{"compound": "rhombohedral aluminum hafnium zirconium carbide (Al4HfZr2C6)", "space_group": "R-3m, no. 166", "method": "DFT-r2SCAN", "E_f [eV/atom]": -0.65}
{"compound": "triclinic Na2Ba2UO2S4", "space_group": "P-1, no. 2", "system": "phosphorus-on-oxygen substitution, 1 of 6 replaced", "method": "vdW-DF2", "net spin magnetisation per cell [μB]": 1, "maximum site-projected spin moment [μB]": 0.962}
{"compound": "cubic francium thallium rhodium fluoride (Fr2TlRhF6)", "space_group": "Fm-3m, no. 225", "system": "(110)-oriented surface, 6.5 Å thick layer", "method": "DFT-r2SCAN", "electron affinity χ [eV]": 2.53}
{"compound": "In4Ga2AlP7", "space_group": "Cm", "system": "neutral In interstitial, 42-atom cell", "method": "r²SCAN+rVV10", "calculated largest Eg near the Fermi energy [eV]": 0.717, "calculated gap between the highest occupied and lowest unoccupied levels [eV]": 0.000}
{"compound": "indium chromium sulfide (InCrS3)", "system": "neutral chromium-on-indium antisite defect in a sheet, calculated in a cell of 20 atoms", "method": "r²SCAN+rVV10", "net spin magnetisation per cell [μB]": 15, "maximum site-projected spin moment [μB]": 2.936}
{"compound": "trigonal Ta4WC2N3", "space_group": "P3m1, no. 156", "system": "neutral nitrogen-on-carbon antisite defect (next to 6 Ta), relative to the pure elements, supercell of 40 atoms", "method": "r²SCAN+SOC", "defect formation energy [eV]": -2.02}
{"compound": "rhombohedral cadmium cyanamide (CdCN2)", "space_group": "R-3m, no. 166", "method": "sX-LDA", "calculated lowest direct bandgap [eV]": 3.112}
{"compound": "MgCd4S3Te2", "space_group": "I-4m2", "system": "(100) surface, 8.6 Å film", "method": "r²SCAN+D3(BJ)-ATM", "calculated lowest direct bandgap [eV]": 1.728}
{"compound": "tetragonal Co5NiIn2 intermetallic", "space_group": "I4/mmm, no. 139", "method": "DFT-PBEsol", "E_f [eV/atom]": 0.19}
{"compound": "monoclinic MgGe2O5", "space_group": "C2/c, no. 15", "method": "MACE-MPA-0 (machine-learned potential)", "average volume per atom [A^3/atom]": 11.6}
{"compound": "WSTe", "system": "I substituting for S in a sheet, 1 in 12", "method": "DFT-r2SCAN", "remark": "doubtful", "work function [eV]": 3.88}
{"compound": "monoclinic ordered Sn0.5Ge0.5Bi2Te4", "space_group": "P2/m, no. 10", "system": "nanosheet, thickness 1 layer", "method": "r²SCAN+rVV10", "E_f [eV/atom]": -0.19}
{"compound": "tetragonal W2MoGe2Si4", "space_group": "I4mm, no. 107", "system": "(110)-oriented surface, 9.1 Å thick layer", "method": "DFT-PBEsol", "calculated Eg [eV]": 0.00}
{"compound": "tetragonal FeCo3Ga2 intermetallic", "space_group": "P4/mmm, no. 123", "system": "(110)-oriented surface, 8.0 Å thick layer", "method": "HSE12s", "remark": "doubtful: it includes the strain energy of another functional's geometry", "specific surface energy [J m-2]": 0.95}
{"compound": "tetragonal SrHfPd2 intermetallic", "space_group": "P4/mmm, no. 123", "method": "BLYP", "density of states N(E) averaged over approximately EF ± 0.2 eV [states/eV per atom]": 0.614, "mean Fermi speed [10⁵ m/s]": 4.352}
{"compound": "Cs2NiBr5", "space_group": "I4mm", "system": "(100) surface, 18.8 Å film", "method": "vdW-DF-C09", "magnetization M [μB/atom]": 0.12}